DFT results

Task: estimate the HISS result for H_i near the amorphous-SiO2/β-Ga2O3(-201) heterointerface (5.2 Å into the β-Ga2O3 from interface 2, bonded to 1 O at charge +1, bonded to 2 Ga at charge -1) (remark: one site in one model; one charge is only metastable; the H stays a proton, with its electrons on the stack's own atoms; its depth differs with its charge; the same calculation in HSE06 missed its lab check).
Answer: transition level above valence band of β-Ga2O3 (+1/0) 5.61 eV

Q: What does HISS give for an O monovacancy close to the am-Al2O3/beta-Ga2O3(-201) heterointerface (site in the amorphous Al2O3 film, 5.0 Å off interface 1, CN = 3 (Al)) (remark: one site in one model; a metastable level in HSE06; the same calculation in HSE06 missed its lab check)?
A: The transition level above valence band of β-Ga2O3 (+1/0) is 4.82 eV.